First-principles data

We ran SCAN+rVV10 on BaCa₅As₆ (space group Amm2) (remark: doubtful: it includes the strain energy of another functional's geometry) and found that its ΔE_mix vs. P6̄2m CaAs and P6̄2m BaAs is 43.06 meV per atom.